Calculated properties

crystal  symmetry  case  method  remark  density of states within about 0.2 eV of the Fermi level [states/eV per atom]
NbPt<sub>2</sub>  -  (110)-oriented film, about 10 Å thick, with Ta for the outermost Nb  r²SCAN  -  0.536
bct Sn  I4/mmm  (101) surface, 10.3 Å film  LDA  doubtful  0.549